Computed values

β-Si3N4 by r2SCAN → calculated density 3.20 g/cm3, cohesive energy (E_coh) 6.02 eV per atom; vs lab value: density 3200 kg/m³ (β); Si3N4 (hexagonal): cohesive energy 5.93 eV per atom (atomization energy from thermochemical data at 298 K)
alpha-HgS in P3121 by r2SCAN → calculated density 7.62 g/cm3, energy relative to competing phases -140 meV atom⁻¹, cohesive energy (E_coh) 1.95 eV per atom; vs lab value: density 8.176 g/cm³ (cinnabar, 298 K, artificial); HgS (phase not stated): cohesive energy 398.3 kJ/mol (298 K)
Ba2HfTaO6 in Fm-3m by r2SCAN → calculated density 8.59 g/cm3, energy relative to competing phases 34 meV atom⁻¹, cohesive energy (E_coh) 6.92 eV per atom, density of states at the Fermi level 0.21 per eV per atom
V3NiN in Cmcm by PBE → calculated density 6.65 g/cm3, energy relative to competing phases 83 meV atom⁻¹, cohesive energy (E_coh) 5.84 eV per atom, density of states at the Fermi level 1.12 per eV per atom
NiCrVO5 in C2/c by r²SCAN+rVV10 → calculated density 4.37 g/cm3, cohesive energy (E_coh) 5.66 eV per atom
monoclinic TlBSe3 in Cc by r2SCAN → calculated density 5.97 g/cm3, energy relative to competing phases 5 meV atom⁻¹, cohesive energy (E_coh) 3.47 eV per atom
orthorhombic RhAsSe in Pca21 by r2SCAN → calculated density 8.02 g/cm3, energy relative to competing phases -131 meV atom⁻¹, cohesive energy (E_coh) 4.29 eV per atom; vs lab value: RhAsSe (pyrite type, Pa-3): density 8.16 g/cm³ (298 K, X-ray density)
trigonal KScP2O6 in P-31c by r2SCAN → calculated density 2.93 g/cm3, cohesive energy (E_coh) 5.63 eV per atom
cubic Ni2GaAl in Fm-3m by r2SCAN → calculated density 7.53 g/cm3, energy relative to competing phases 18 meV atom⁻¹, cohesive energy (E_coh) 4.46 eV per atom, density of states at the Fermi level 0.41 per eV per atom
matlockite-type PbBrF by r2SCAN → calculated density 7.52 g/cm3, energy relative to competing phases -34 meV atom⁻¹, cohesive energy (E_coh) 3.54 eV per atom
tetragonal Mg2Ni3GaH2 in P4/mmm by r2SCAN → calculated density 5.70 g/cm3, cohesive energy (E_coh) 3.34 eV per atom, density of states at the Fermi level 0.294 per eV per atom
rhombohedral U4TiC3 in R-3m by r2SCAN → calculated density 14.81 g/cm3, energy relative to competing phases 84 meV atom⁻¹, cohesive energy (E_coh) 6.52 eV per atom, density of states at the Fermi level 1.19 per eV per atom
La2ZrS5 in Pbam by r²SCAN+rVV10 → calculated density 4.86 g/cm3, cohesive energy (E_coh) 6.01 eV per atom; vs lab value: La2ZrS5 (Pnma): density 5.05 g/cm³
hexagonal La2Mn2I in P63/mmc by PBE → calculated density 6.35 g/cm3, energy relative to competing phases 48 meV atom⁻¹, cohesive energy (E_coh) 3.91 eV per atom, density of states at the Fermi level 0.51 per eV per atom
rhombohedral MnTeBr6 in R3 by r²SCAN+U+rVV10 → calculated density 4.44 g/cm3, energy relative to competing phases 9 meV atom⁻¹
tetragonal Ta2OsRh in P4/mmm by PBE → calculated density 16.86 g/cm3, cohesive energy (E_coh) 7.94 eV per atom, density of states at the Fermi level 0.95 per eV per atom
hexagonal RbZnAs in P63/mmc by r²SCAN+rVV10 → calculated density 4.50 g/cm3, energy relative to competing phases -84 meV atom⁻¹, cohesive energy (E_coh) 2.43 eV per atom
orthorhombic CuAlTeS in Pnma by PBE → calculated density 3.97 g/cm3, energy relative to competing phases 59 meV atom⁻¹, cohesive energy (E_coh) 3.63 eV per atom
rhombohedral COS in R3m by r²SCAN+D4 → calculated density 1.58 g/cm3
AlSb by PBE → calculated density 4.09 g/cm3, energy relative to competing phases -174 meV atom⁻¹, cohesive energy (E_coh) 3.24 eV per atom; vs lab value: density 4.22 g/cm³ (zincblende), cohesive energy 165 kcal/mol (zincblende)
rhombohedral CsSiCl3 in R3m by r²SCAN+rVV10 → calculated density 2.85 g/cm3, energy relative to competing phases 182 meV atom⁻¹, cohesive energy (E_coh) 3.42 eV per atom
Ba2SnWO6 in Fm-3m by r2SCAN → calculated density 7.02 g/cm3, energy relative to competing phases 186 meV atom⁻¹, cohesive energy (E_coh) 5.71 eV per atom
orthorhombic Pr4Al3Si5 in Pmm2 by r2SCAN → calculated density 4.97 g/cm3, energy relative to competing phases 4 meV atom⁻¹, density of states at the Fermi level 0.27 per eV per atom
rhombohedral Ag5Bi3O12 in R-3 by r2SCAN → calculated density 8.35 g/cm3, energy relative to competing phases 50 meV atom⁻¹, cohesive energy (E_coh) 3.29 eV per atom, density of states at the Fermi level 0.23 per eV per atom